Calculated properties

Ba2TeSe2S (P1)
functional: mBEEF
remark: doubtful: the k-mesh, or the interpolation on it, may be too coarse
energy relative to the composition-weighted average of Ba2Se3S and Ba2Te3S in their P1 forms: 1.351 meV atom⁻¹

Ba2Te2SeS (P1)
functional: GGA-PBEsol
remark: doubtful: the k-mesh, or the interpolation on it, may be too coarse
energy relative to the composition-weighted average of Ba2Se3S and Ba2Te3S in their P1 forms: 9.454 meV atom⁻¹